DFT results

compound & symmetry & system & theory & remark & result \\
\hline
CdSnF$_6$ & R-3 & positive charge carriers (holes) & HSE06 + SOC & - & absolute Seebeck coefficient S(T = 300 K) at doping level N = 1e+18 cm⁻³ 776 μV K⁻¹; absolute Seebeck coefficient S(T = 300 K) at doping level N = 1e+19 cm⁻³ 577 μV K⁻¹; absolute Seebeck coefficient S(T = 300 K) at doping level N = 1e+20 cm⁻³ 379 μV K⁻¹; absolute Seebeck coefficient S(T = 300 K) at doping level N = 1e+21 cm⁻³ 183 μV K⁻¹ \\
ordered CaMgGe$_{0.5}$Si$_{0.5}$ & P4mm & electron carriers & HSE06 + SOC & - & absolute Seebeck coefficient S(T = 300 K) at doping level N = 1e+18 cm⁻³ -521 μV K⁻¹; absolute Seebeck coefficient S(T = 300 K) at doping level N = 1e+19 cm⁻³ -325 μV K⁻¹; absolute Seebeck coefficient S(T = 300 K) at doping level N = 1e+20 cm⁻³ -143 μV K⁻¹; absolute Seebeck coefficient S(T = 300 K) at doping level N = 1e+21 cm⁻³ -45 μV K⁻¹ \\
Bi4Nb2O11 & P-1 & electrons & HSE06 + SOC & - & absolute Seebeck coefficient S(T = 300 K) at doping level N = 1e+18 cm⁻³ -631 μV K⁻¹; absolute Seebeck coefficient S(T = 300 K) at doping level N = 1e+19 cm⁻³ -433 μV K⁻¹; absolute Seebeck coefficient S(T = 300 K) at doping level N = 1e+20 cm⁻³ -236 μV K⁻¹; absolute Seebeck coefficient S(T = 300 K) at doping level N = 1e+21 cm⁻³ -52 μV K⁻¹ \\
ordered CdGeAs$_{0.5}$P$_{1.5}$ & C2 & electron carriers & r2SCAN + SOC & - & absolute Seebeck coefficient S(T = 300 K) at doping level N = 1e+18 cm⁻³ -186 μV K⁻¹; absolute Seebeck coefficient S(T = 300 K) at doping level N = 1e+19 cm⁻³ -60 μV K⁻¹; absolute Seebeck coefficient S(T = 300 K) at doping level N = 1e+20 cm⁻³ -70 μV K⁻¹ \\
DyCl3 & Cmcm & electrons & HSE06 & - & absolute Seebeck coefficient S(T = 300 K) at doping level N = 1e+18 cm⁻³ -506 μV K⁻¹; absolute Seebeck coefficient S(T = 300 K) at doping level N = 1e+19 cm⁻³ -310 μV K⁻¹; absolute Seebeck coefficient S(T = 300 K) at doping level N = 1e+20 cm⁻³ -133 μV K⁻¹; absolute Seebeck coefficient S(T = 300 K) at doping level N = 1e+21 cm⁻³ -35 μV K⁻¹ \\
CaSn$_4$Se$_5$ & Immm & positive charge carriers (holes) & r2SCAN + SOC & The undoped crystal's own electrons and holes change the coefficient by 10 μV/K or more up to 10¹⁸ per cm³ at 300 K, up to 10¹⁹ at 600 K and up to 10¹⁹ at 900 K, and the second set's often at heavier doping and lower temperature too. Those values hang on the gap, and on giving electrons and holes the same relaxation time. r2SCAN usually makes a gap too narrow. HSE06 gives these bands a gap of 0.23 eV & absolute Seebeck coefficient S(T = 300 K) at doping level N = 1e+18 cm⁻³ 230 μV K⁻¹; absolute Seebeck coefficient S(T = 300 K) at doping level N = 1e+19 cm⁻³ 110 μV K⁻¹; absolute Seebeck coefficient S(T = 300 K) at doping level N = 1e+20 cm⁻³ 63 μV K⁻¹ \\
NbGa$_3$ & I4/mmm & electron carriers & HSE06 + SOC & - & absolute Seebeck coefficient S(T = 300 K) at doping level N = 1e+18 cm⁻³ -7 μV K⁻¹; absolute Seebeck coefficient S(T = 300 K) at doping level N = 1e+19 cm⁻³ -7 μV K⁻¹; absolute Seebeck coefficient S(T = 300 K) at doping level N = 1e+20 cm⁻³ -7 μV K⁻¹; absolute Seebeck coefficient S(T = 300 K) at doping level N = 1e+21 cm⁻³ 1 μV K⁻¹ \\
SrCa$_2$SbN & P4/mmm & positive charge carriers (holes) & r2SCAN + SOC & The undoped crystal's own electrons and holes change the coefficient by 10 μV/K or more up to 10¹⁸ per cm³ at 600 K and up to 10¹⁹ at 900 K, and the second set's often at heavier doping and lower temperature too. Those values hang on the gap, and on giving electrons and holes the same relaxation time. r2SCAN usually makes a gap too narrow. HSE06 gives these bands a gap of 0.87 eV & absolute Seebeck coefficient S(T = 300 K) at doping level N = 1e+18 cm⁻³ 334 μV K⁻¹; absolute Seebeck coefficient S(T = 300 K) at doping level N = 1e+19 cm⁻³ 165 μV K⁻¹; absolute Seebeck coefficient S(T = 300 K) at doping level N = 1e+20 cm⁻³ 64 μV K⁻¹; absolute Seebeck coefficient S(T = 300 K) at doping level N = 1e+21 cm⁻³ 30 μV K⁻¹ \\